Ta(110) with 0.8×10¹⁴ Cl/cm² on its terrace, etch step *TaCl + *Cl → TaCl2(g) (the Ta is an adatom, and takes Cl from the terrace), periodic surface cell, 1.23 nm² in area / r2SCAN+rVV10 (remark: not checked against measurements; the open-shell product is less sure; the product is barely a minimum) / E_des(product) 5.75 eV
F-covered amorphous SiO₂ (4.1 F atoms/nm²), etch step (*O)SiF3 + Cl2(g) → *OCl + SiClF3(g) (Cl2 breaking the last Si-O back bond; once the site has reacted with 2 HF), initial bond lengths at one Si site: Si–F 1.56, 1.57, 1.57 Å, Si–O 1.60 Å, cell area 1.45 nm² / r2SCAN+rVV10 (remark: not checked against measurements; a better way to the gas may need less; one patch of a glass that a learned potential made; one site of one small amorphous model; the surface is metastable, as it has a lower form) / E_des(product) 0.32 eV
Co(0001) with 1.2×10¹⁴ F/cm² on its terrace, etch step *CoF + *F → CoF2(g) (the Co is an adatom, and takes F from the terrace), periodic surface cell, 0.84 nm² in area / RPBE//r2SCAN+rVV10 (remark: not checked against measurements; its electronic state is in doubt; the open-shell product is less sure) / E_des of the product from its lowest-energy adsorbed state found 1.68 eV
GaN (10-10) facet with one Ga–NH₂ bond per top Ga and one N–H bond per top N, reaction NH2* + H2O2 → OOH* + NH3 (surface group's replacement), simulation box cross-sectional area: 0.99 nm2 / RPBE//r2SCAN+rVV10 (remark: not checked against measurements; includes a rearrangement after desorption) / ΔE_des (gaseous product) -1.21 eV
(111) face of silicon with all top-layer atoms singly terminated by OH, etch step (*Si)3Si(OH) + HF(g) + HF(g) → (*Si)2SiF(OH) + *SiH + HF(g) (HF breaking the Si-Si back bond, with a second HF as the proton's relay), simulation box with 1.15 nm² in-plane area / RPBE//r2SCAN+rVV10 (remark: not checked against measurements; a better way to the gas may need less) / E_des of the gaseous product 0.20 eV